When tetragonal Mg4Pd5Pt4 [I4/m, tetragonal] is calculated with r2SCAN, the average Bader volume of Mg is 5.3 Å³, the average Bader volume of Pd is 18.8 Å³ and the average Bader volume of Pt is 21.0 Å³.

When monoclinic BiRh3Te5 [P2/m, monoclinic] is calculated with r2SCAN, the average Bader volume of Bi is 26.1 Å³, the average Bader volume of Rh is 18.6 Å³ and the average Bader volume of Te is 27.3 Å³.

We ran r2SCAN+rVV10 on orthorhombic Rb2Pa2S5 [Cmce, orthorhombic] and found that its average Bader volume of Rb is 27.2 Å³, its average Bader volume of Pa is 19.1 Å³ and its average Bader volume of S is 27.9 Å³.

We ran r2SCAN on rhombohedral V2Fe3Ru3 [R3m, rhombohedral] and found that its average Bader volume of V is 9.4 Å³, its average Bader volume of Fe is 11.3 Å³ and its average Bader volume of Ru is 16.9 Å³.

We ran r2SCAN on Ag12Zn3Ga [P4/mmm] and found that its average Bader volume of Ag is 17.4 Å³, its average Bader volume of Zn is 13.8 Å³ and its average Bader volume of Ga is 15.6 Å³.

We ran r2SCAN on Y3IrGa3Ge2 [P-62m] and found that its average Bader volume of Y is 15.6 Å³, its average Bader volume of Ir is 25.0 Å³, its average Bader volume of Ga is 17.2 Å³ and its average Bader volume of Ge is 26.5 Å³.

When Cu2TaSe4 [P-42m] is calculated with r2SCAN+rVV10, the average Bader volume of Cu is 14.5 Å³, the average Bader volume of Ta is 15.1 Å³ and the average Bader volume of Se is 31.1 Å³.

We ran r2SCAN+rVV10 on hexagonal SrIn2As2 [P63/mmc, hexagonal] and found that its average Bader volume of Sr is 19.5 Å³, its average Bader volume of In is 26.6 Å³ and its average Bader volume of As is 33.9 Å³.